Computed values

1. SnS-type SnSiSSe monolayer with Si and Se on top and Sn and S on the bottom, in a form that is relaxed from a start with the two planes slid opposite ways, and the metals close together between the chalcogens, on the polar form's lattice: r2SCAN+rVV10 (remark: not checked against measurements; the gap closes away from the polar form, so it's sensitive to the k-mesh) relative energy (polar phase set to zero) -285.60 meV per 4-atom cell
2. SnS-type monolayer of SnSiS2 (Si and S above, Sn and S below), with the polar displacement along the diagonal, on its own relaxed lattice: r2SCAN+rVV10 (remark: not checked against measurements; the gap closes away from the polar form, so it's sensitive to the k-mesh) relative energy (polar phase set to zero) 174.63 meV per 4-atom cell
3. SnS-type monolayer of SiGeSe2 (Si and Se above, Ge and Se below), undistorted form, cell fixed to the polar phase: r2SCAN+rVV10 (remark: not checked against measurements; the gap closes away from the polar form, so it's sensitive to the k-mesh) relative energy (polar phase set to zero) 890.49 meV per 4-atom cell
4. an SnS-type monolayer of SnTe, at +2% strain along the zigzag axis with the other axis held, in a form with the polar displacement turned along the zigzag axis, on the polar form's lattice: r2SCAN+rVV10 (remark: not checked against measurements) relative energy (polar phase set to zero) 2.26 meV per 4-atom cell
5. SnS-type SnGeSeTe monolayer with Ge and Te on top and Sn and Se on the bottom, with the polar displacement along the diagonal, on its own relaxed lattice: r2SCAN+rVV10 (remark: not checked against measurements) relative energy (polar phase set to zero) 19.92 meV per 4-atom cell
6. single-layer GeSe with the SnS-type structure, at +2% biaxial strain, in a form that is relaxed from a start with the two planes slid opposite ways, and the metals close together between the chalcogens, on the polar form's lattice: r²SCAN (remark: not checked against measurements) relative energy (polar phase set to zero) -27.25 meV per 4-atom cell
7. SnS-type monolayer of SiGeTe2 (Si and Te above, Ge and Te below), polar displacement along the zigzag axis, polar-form lattice: LDA (remark: not checked against measurements; the gap closes, so it's sensitive to the k-mesh) relative energy (polar phase set to zero) 12.03 meV per 4-atom cell
8. SnS-type PbSnSeTe monolayer with Sn and Se on top and Pb and Te on the bottom, in a form that is relaxed from a start with the two planes slid opposite ways, and the metals close together between the chalcogens, on the polar form's lattice: PBEsol (remark: not checked against measurements) relative energy (polar phase set to zero) 268.93 meV per 4-atom cell